Computed values

Task: estimate the rev-vdW-DF2 result for dissociation of adsorbed AlFI2 into AlFI* and I* on Al-terminated Al3Ta(110).
Answer: breaking Al-I bond distance at the TS 3.53 Å, imaginary frequency of the transition state (magnitude, rigid slab) 21 cm-1, total net Bader charge of the adsorbed species in the TS geometry -1.16 e and zero-point energy contribution to the forward activation barrier -0.01 eV